GeNb2O6 in R3 / DFT-PBEsol / E_f -2.40 eV/atom
Ru7Rh2Pt5 in P3m1 / DFT-PBEsol / E_f 0.02 eV/atom
InLiO in P4/mmm / SevenNet-0 (machine-learned potential) / E_f -1.15 eV/atom
NaZnAs in P4/nmm / PET-OMat-S (machine-learned potential) / E_f -0.41 eV/atom